Calculations on the dissociation of aqueous [TiCl(H2O)5]²⁺ into [TiCl(OH)(H2O)4]⁺ and H⁺ with ωB97M-V/SMD//B3LYP-D4 with no outer waters and a literature proton hydration energy (remark: this method missed its lab check; the method's mean absolute error on like measurements is 4.1 log units) yield a −log K_a at 25 °C of -4.1 and a standard-state reaction Gibbs free energy (25 °C) of -23.6 kJ/mol.

With ωB97M-V/SMD//B3LYP-D4 with 12 explicit outer waters, we obtain for the reaction [Pb(C6H6O7)(H2O)5] ⇌ [Pb(C6H5O7)(H2O)2]⁻ + 3 H2O + H⁺ in aqueous solution (ligand, in any protonation state: citrate) (remark: this method missed its lab check; the method's mean absolute error on like measurements is 1.6 log units) a −log K_a at 25 °C of 3.1 and a standard-state reaction Gibbs free energy (25 °C) of 17.5 kJ/mol.

Calculations on the solution equilibrium [Ru(C2H7NO)(H2O)4]^2+ + H2O <=> [Ru(C2H7NO)(OH)(H2O)4]^+ + H^+ (water as solvent) (ligand, in any protonation state: ethanolamine) with DLPNO-CCSD(T)/CBS//B3LYP-D4 plus ωB97M-V/SMD solvation with no outer waters and a literature proton hydration energy (remark: the same calculation in ωB97M-V/SMD missed its lab check; the method's mean absolute error on like measurements is 4.4 log units) yield a −log K_a at 25 °C of 13.3.

Calculations on the reaction [Ge(C2O4)2(H2O)2](aq) ⇌ [Ge(C2O4)2(OH)(H2O)]⁻(aq) + H⁺(aq) (ligand, in any protonation state: oxalate) with PBE0-D3(BJ)/SMD//B3LYP-D4 with 12 explicit outer waters (remark: the same calculation in ωB97M-V/SMD missed its lab check; the method's mean absolute error on like measurements is 2.2 log units) yield a −log K_a at 25 °C of 1.9.